DFT results

KN₂O₆Rb (C2/c) / r2SCAN / number of 2p electrons per oxygen atom in filled states: 4.5 / occupied O 2p band centre relative to the VBM: -3.02 eV
AmNa₈O₁₈Si₆ (R3̄m) / r2SCAN / number of 6d electrons per americium atom in filled states: 1.4 / occupied Am 6d band centre relative to the VBM: -4.04 eV / number of 5f electrons per americium atom in filled states: 5.8 / occupied Am 5f band centre relative to the VBM: -1.36 eV / number of 3p electrons per silicon atom in filled states: 0.9 / occupied Si 3p band centre relative to the VBM: -5.03 eV
Au₄Ge₂Zr₃ (P6̄2m) / r2SCAN / number of 4d electrons per zirconium atom in filled states: 3.1 / zirconium 4d band centre (filled states only, Fermi level at zero): -2.60 eV / number of 5d electrons per gold atom in filled states: 9.6 / gold 5d band centre (filled states only, Fermi level at zero): -5.43 eV / number of 4s electrons per germanium atom in filled states: 1.4 / germanium 4s band centre (filled states only, Fermi level at zero): -9.81 eV
Rb₂Cr(SO₄)₂·6H₂O (P2₁/c) / r²SCAN+U / number of 3p electrons per sulfur atom in filled states: 1.2 / occupied S 3p band centre relative to the VBM: -8.75 eV / number of 2p electrons per oxygen atom in filled states: 4.9 / occupied O 2p band centre relative to the VBM: -6.04 eV